| formula | space group | case | method | remark | electronic density of states near the Fermi level (within about 0.4 eV) [states/eV per atom] | degree of spin polarisation around EF [%] |
|---|---|---|---|---|---|---|
| trigonal Co₂Pd | P-3m1, No. 164 | point defect Ga(Co), -1% (0001) biaxial strain ({111} of the parent cubic lattice), 5.56% Ga-doped | DFT-PBEsol | doubtful: the average over energy may be far from the value at the Fermi level itself, and can even change the other way | 0.997 | -56.49 |